Within HSE06, a neutral La vacancy (V_La) in LaAlGeO5 (space group C2/c) (32-atom host supercell) is found to have an average outward displacement of the defect's nearest neighbors of 0.104 Å and a maximum host-atom displacement Δr_max of 0.369 Å.
Within r2SCAN, a Pd-for-Fe substitution (Pd_Fe) in rhombohedral BiFeO3 (space group R3c) (substitution level 1/6) is found to have a total spin moment per cell of 4 Bohr magnetons and a largest single-site spin moment (m_max) of 3.888 Bohr magnetons.
Sr3MgP (space group Pm-3m) was studied in LDA, where its density of states N(E) averaged over approximately EF ± 0.4 eV equals 0.920 states/eV per atom.
L21 MnRh2Al was studied in r²SCAN+rVV10, where its magnetic moment equals 1.08 μ_B/atom.
AuGaS2 (space group Ibam) was studied in r²SCAN+D3(BJ), where its hole eff. mass (directional harmonic avg.) equals 0.269 m_0, its isotropic shear modulus μ (Hill approximation) equals 17.91 GPa, its VRH-averaged elastic modulus E equals 45.40 GPa and its VRH Poisson's ratio equals 0.268.
Within HSE06, a Pb-for-In substitution (Pb_In) (site 6 of 7) in In7GaAs6Sb2 (space group Pm) (substitution level 1/14) is found to have a calculated HOMO-LUMO energy gap ΔEHL of 0.000 eV.
Within r²SCAN+D3(BJ), MgScCu2 (space group Fm-3m) is found to have a cell volume per atom of 15.6 Å3/atom.
An In-for-Cd substitution (In_Cd) in CdHg3Se4 (space group I-42m) (substitution level 1/4) was studied in PBEsol, where its energy of substitution equals 0.28 eV.
In on a lattice site (In_W) (12-fold site) in beta-W (substitution level 1/32) was studied in HISS, where its density of states N(E) averaged over approximately EF ± 0.4 eV equals 0.352 states/eV per atom.
Y7Pt2Se2(010) (space group Imm2) (22.6 Å thin film) was studied in HSE12, where its density of states N(E) averaged over approximately EF ± 0.2 eV equals 0.563 states/eV per atom.
A neutral Sr vacancy (V_Sr) in SrPd2Bi (space group R-3m) (vs. pure elements, 32 atoms/cell) was studied in HSE06 (remark: doubtful: it includes the strain energy of another functional's geometry), where its formation energy E_f equals 3.52 eV.
Sc3PdGaSn (space group I4/mmm) was studied in PBEsol, where its bulk modulus B0 equals 86 GPa.
Within HSE06, a C-for-O substitution (C_O) in Ti6NO (space group R-3) (substitution level 1/4) is found to have an energy of substitution of 3.87 eV.
Within PBEsol, SrH4N2(110) (space group I41/amd) (9.6 Å thin film) is found to have a surface energy of 0.34 J m⁻².
Within PBEsol, Mn2Fe3Pt2Ni3(110) (space group P4mm) (5.5 Å thin film) (remark: not the ground state; doubtful) is found to have a density of states N(E) averaged over approximately EF ± 0.2 eV of 0.878 states/eV per atom and a spin polarization near EF of -44.93 %.
The (0001) surface of VRu3 (space group P63/mmc) (6.3 Å film) was studied in r2SCAN, where its surface energy equals 2.51 J m⁻².
Within r²SCAN+rVV10, Ta2MoCrN4 (space group P-6m2) is found to have a cell volume per atom of 9.8 Å3/atom.
A neutral Cu vacancy (V_Cu) in SrCuInSe3 (space group P21/m) (24-atom host supercell) was studied in DD-RSH-CAM (remark: doubtful), where its total spin moment per cell equals 0.000 Bohr magnetons and its largest single-site spin moment (m_max) equals 0.000 Bohr magnetons.
Within PET-OMat-S (machine-learned potential), In3Ga3N5As (space group Cm) is found to have an isotropic shear modulus μ (Hill approximation) of 47.94 GPa, a VRH-averaged elastic modulus E of 124.4 GPa, a VRH Poisson's ratio of 0.297, a Vickers hardness (empirical model) of 7.239 GPa, a longitudinal wave velocity of the polycrystalline aggregate of 5.182 km s⁻¹ and a shear sound speed (polycrystalline) of 2.784 km s⁻¹.
Within LDA, the (001) surface of ZrSnO4 (space group C2/c) (3.8 Å film) is found to have a calculated band gap of 2.68 eV.
Within LDA, ScCuOS(100) (space group P4/nmm) (7.2 Å thin film) (remark: doubtful: it includes the strain energy of another functional's geometry) is found to have a surface energy of 0.90 J m⁻².
Within PBEsol, CoNi5 (space group P2/m) is found to have a lattice constant a of 4.247 Å, a lattice constant b of 2.440 Å, a c lattice constant of 6.002 Å, a mass per unit volume of 9.409 g/cm^3, a mean nearest-neighbour distance of 2.437 Å and an interaxial angle β in the conventional cell of 90.24 degrees.
Within MACE-MPA-0 (machine-learned potential), Zr2CoGe(100) (space group P21/m) (10.1 Å thin film) is found to have a surface energy of 1.57 J m⁻².
The (100) surface of CaYAgS3 (space group P21/m) (14.6 Å film) was studied in HSE06, where its mean nearest-neighbour distance equals 2.606 Å, its extent of the slab's atomic coordinates along the surface normal equals 13.52 Å and its shortest nearest-neighbor distance equals 2.437 Å.